Simulation summary

1. (111) surface of iridium with 25% of its fcc hollows occupied by oxygen in a 2×2 superstructure, C atom (in C5MoO5; bonded to O and Mo; C-O 1.14 Å, C-Mo 2.00 Å; one of 2 alike) of reacted Mo(CO)6 (split into C5MoO5 (on Ir and O) and CO (on Ir)), coverage 0.98 per nm²: PBEsol ΔSCF on r²SCAN+rVV10 geometries (remark: its lab check passed, but had no case like this; other products may be lower) core-level C 1s binding energy (from the Fermi level, calibrated to one measured line) 285.74 eV
2. α-cristobalite SiO2(101) with 4.9 single silanols per nm², C atom (in a molecule with no bond to the surface; bonded to 3 H and N; one of 2 alike) of intact adsorbed HNMe2, coverage 0.61 per nm²: HSE06 ΔSCF on r²SCAN+rVV10 geometries (remark: its lab check passed, but had no case like this) core-level C 1s binding energy (from the vacuum level of the adsorbate-free surface, calibrated to one measured line) 291.34 eV
3. OH-terminated m-HfO2(-111) (terminal OH: 2.3 nm⁻², bridging OH: 2.3 nm⁻²), C atom (bonded to H, O and C) of intact adsorbed benzaldehyde, coverage 0.76 per nm²: PBEsol ΔSCF on r²SCAN+rVV10 geometries (remark: its lab check passed, but had no case like this; less sure, as electrons probably drifted into a level that the hole pulls down) core-level C 1s binding energy (from the vacuum level of the adsorbate-free surface, calibrated to one measured line) 292.86 eV
4. clean C54 TiSi2(001) surface, C atom (bonded to 3 H and C, and to Ti of the surface; one of 2 alike) of intact adsorbed GaEt3, coverage 0.64 per nm²: PBEsol ΔSCF on r²SCAN+rVV10 geometries (remark: its lab check passed, but had no case like this; the thin slab distorts; the surface is metastable, as it has a lower form; at best metastable, as a reacted form is lower) core-level C 1s binding energy (from the Fermi level, calibrated to one measured line) 284.95 eV
5. bare a-InGaZnO4, C atom (bonded to 3 H and C; C-C 1.54 Å) of intact adsorbed GaEt3, coverage 0.86 per nm²: PBEsol ΔSCF on r²SCAN+rVV10 geometries (remark: its lab check passed, but had no case like this; one small patch, and a learned potential made the glass; partly dissociated, with a bond stretched by over 18%; at best metastable, as a reacted form is lower) core-level C 1s binding energy (from the vacuum level of the adsorbate-free surface, calibrated to one measured line) 290.82 eV
6. amorphous Al2O3 with 7.2 OH per nm², C atom (in C2H6In; bonded to 3 H and In; one of 2 alike) of reacted InMe3 (split into C2H6In (on O) and CH3 (on Al)), coverage 0.90 per nm²: PBEsol ΔSCF on r²SCAN+rVV10 geometries (remark: its lab check passed, but had no case like this; one small patch, and a learned potential made the glass; the surface is metastable, as it has a lower form; other products may be lower) core-level C 1s binding energy (from the vacuum level of the adsorbate-free surface, calibrated to one measured line) 288.60 eV
7. uncovered (0001) face of ruthenium, C atom (in C8H10ORu; bonded to H, 2 C and Ru; one of 5 alike) of reacted RuCpEt(CO)2 (split into C8H10ORu (on Ru) and CO (on Ru)), coverage 0.99 per nm²: PBEsol ΔSCF on r²SCAN+rVV10 geometries (remark: its lab check passed, but had no case like this; other products may be lower; a charge-transfer final state, so the main line may lie higher) core-level C 1s binding energy (from the Fermi level, calibrated to one measured line) 284.81 eV
8. uncovered (111) face of copper, C atom (bonded to 3 H and C; one of 3 alike) of intact adsorbed GaEt3, coverage 1.14 per nm²: RPBE ΔSCF on r²SCAN+rVV10 geometries (remark: its lab check passed, but had no case like this) core-level C 1s binding energy (from the Fermi level, calibrated to one measured line) 284.00 eV
9. uncovered (110) face of molybdenum, C atom (in C4H9S; bonded to 2 H and 2 C; the lower in binding energy of 2 such) of reacted BuSH (split into C4H9S (on Mo) and H (on Mo)), coverage 0.89 per nm²: RPBE ΔSCF on r²SCAN+rVV10 geometries (remark: its lab check passed, but had no case like this; other products may be lower) core-level C 1s binding energy (from the Fermi level, calibrated to one measured line) 284.88 eV
10. bare (0001) β-Si3N4, C atom (bonded to H and 2 C, and to Si of the surface; one of 2 alike) of intact adsorbed pyridine, coverage 0.67 per nm²: HSE06 ΔSCF on r²SCAN+rVV10 geometries (remark: its lab check passed, but had no case like this; the surface is metastable, as it has a lower form) core-level C 1s binding energy (from the vacuum level of the adsorbate-free surface, calibrated to one measured line) 289.63 eV
11. bare NiSi (010) substrate (Pnma axes, b < a, c), C atom (bonded to H and 2 C, and to Si of the surface) of intact adsorbed pyridine, coverage 0.89 per nm²: PBEsol ΔSCF on r²SCAN+rVV10 geometries (remark: its lab check passed, but had no case like this; the thin slab distorts; the surface is metastable, as it has a lower form) core-level C 1s binding energy (from the Fermi level, calibrated to one measured line) 284.83 eV
12. bare Si(100) in the p(2×2) buckled-dimer reconstruction, C atom (bonded to 3 H and Si; one of 2 alike) of intact adsorbed SiMe2Cl2, coverage 0.85 per nm²: r²SCAN ΔSCF on r²SCAN+rVV10 geometries (remark: its lab check passed, but had no case like this; at best metastable, as a reacted form is lower) core-level C 1s binding energy (from the vacuum level of the adsorbate-free surface, calibrated to one measured line) 289.89 eV
13. CoSi2(111) (bare, Si-Co-Si termination), C atom (in C2H6ClSi; bonded to 3 H and Si; one of 2 alike) of reacted SiMe2Cl2 (split into C2H6ClSi (on Co) and Cl (on Co and Si)), coverage 0.91 per nm²: PBEsol ΔSCF on r²SCAN+rVV10 geometries (remark: its lab check passed, but had no case like this; other products may be lower) core-level C 1s binding energy (from the Fermi level, calibrated to one measured line) 283.19 eV
14. gaseous tris(acetylacetonato)rhodium (Rh(acac)3), C atom (bonded to O and 2 C; one of 6 alike), isolated molecule: PBEsol ΔSCF on r²SCAN+rVV10 geometries (remark: its lab check passed, but lacked some of these elements) core-level C 1s binding energy (from the vacuum level, calibrated to one measured line) 291.62 eV, core-level C 1s binding-energy shift (relative to C bonded to 4 H in gaseous CH4) 0.78 eV
15. GaN (10-10) face with all top gallium sites singly occupied by NH2 and all top nitrogen sites singly occupied by hydrogen, C atom (in C6H6N; bonded to N and 2 C) of the adsorbed product of the step NH2* + aniline → NHPh* + NH3, coverage 1.01 per nm²: r²SCAN ΔSCF on r²SCAN+rVV10 geometries (remark: its lab check passed, but had no case like this; the product may have lower forms) core-level C 1s binding energy (from the vacuum level of the adsorbate-free surface, calibrated to one measured line) 289.56 eV
16. clean (110)-oriented RuAl surface, C atom (bonded to 3 H and Pt, and to 2 Ru of the surface) of intact adsorbed Pt(MeCp)Me3, coverage 1.00 per nm²: PBEsol ΔSCF on r²SCAN+rVV10 geometries (remark: its lab check passed, but had no case like this; partly dissociated, with a bond stretched by over 18%; at best metastable, as a reacted form is lower) core-level C 1s binding energy (from the Fermi level, calibrated to one measured line) 284.37 eV
17. clean (110)-oriented InP surface, C atom (bonded to 3 H and C) of intact adsorbed EtOH, coverage 0.68 per nm²: PBEsol ΔSCF on r²SCAN+rVV10 geometries (remark: its lab check passed, but had no case like this) core-level C 1s binding energy (from the vacuum level of the adsorbate-free surface, calibrated to one measured line) 290.20 eV
18. diamond(100)-(2×1), with one H on each dimer atom, surface C atom (bonded to 4 C; 1.6 Å below the surface's top heavy atom; one of 8 alike): PBEsol ΔSCF on r²SCAN+rVV10 geometries core-level C 1s binding energy (from the vacuum level, calibrated to one measured line) 288.75 eV